formula	space group	functional	formation energy from the elements [eV atom⁻¹]
trigonal Pt3Zr2S5Se5	P3m1, trigonal	r2SCAN+D3(BJ)	-0.96
trigonal Ti3Si5C8	P3m1, trigonal	r2SCAN+rVV10	0.46